## zincblende GaAs [F-43m, #216], Cu(Ga), net charge -2 e
r²SCAN results
Cu off-site displacement Δr: 0.00 angstrom